According to r2SCAN meta-GGA, Al5RhFe4 (Pmmm, orthorhombic) has a calculated VBM–CBM gap of 0.00 eV.
According to HSE06 hybrid DFT, Au2Rb4BrCl (P2/m, monoclinic) has a calculated VBM–CBM gap of 3.26 eV.
At the r2SCAN+rVV10 level, La5Ga2Te2 (Cmce) shows a calculated VBM–CBM gap of 0.00 eV.
According to HSE06 hybrid DFT, N2H8MoS4 (Pnma, orthorhombic) has a calculated VBM–CBM gap of 2.29 eV.